First-principles data

Q: What does PBEsol+D3(BJ) give for AlB2N3 [I-4m2] (+1.5% biaxial strain in the (110) plane)?
A: The energy relative to the unstrained structure is 5.694 meV per atom and the mean in-plane stress (negative in compression) is 8.265 GPa.

Q: What does LDA give for ordered Cs₁.₅Rb₀.₅Te [P4̄m2] (-1.5% isotropic strain within the (001) plane)?
A: The energy relative to the unstrained structure is 1.489 meV per atom and the mean in-plane stress (negative in compression) is -0.299 GPa.

Task: estimate the r2SCAN result for Cs2AuCl [Cmcm] (+2.4% biaxial strain in the (001) plane).
Answer: energy relative to the unstrained structure 3.094 meV per atom and mean in-plane stress (negative in compression) 0.480 GPa

Task: estimate the PBEsol result for stannite Cu₂HgSnTe₄ (sheared by +2.25% between the [110] and [001] axes).
Answer: energy relative to the unstrained structure 1.287 meV per atom and τ_shear 0.623 GPa

Task: estimate the MS-PBEl result for YTeH [P6̄m2] ([0001] axis strained uniaxially by -1.2%).
Answer: energy relative to the unstrained structure 1.221 meV per atom and stress along the uniaxial loading direction (positive for tension) -1.534 GPa

Q: What does r2SCAN give for Ti₄Ni₄In₂BiSb [I4̄] (-1.5% isotropic strain within the (001) plane)?
A: The energy relative to the unstrained structure is 6.423 meV per atom and the mean in-plane stress (negative in compression) is -4.011 GPa.

Q: What does Stillinger-Weber (force field) give for ordered Cd₀.₂₅Hg₀.₂₅Zn₀.₅S [P4̄2m] (sheared by +1.8% between the [110] and [001] axes)?
A: The energy relative to the unstrained structure is 0.589 meV per atom and the τ_shear is 0.496 GPa.

Q: What does HSE06 give for Ti₃Pd₅ [P4/mmm] (-0.8% isotropic strain within the (110) plane)?
A: The energy relative to the unstrained structure is 2.018 meV per atom and the mean in-plane stress (negative in compression) is -2.743 GPa.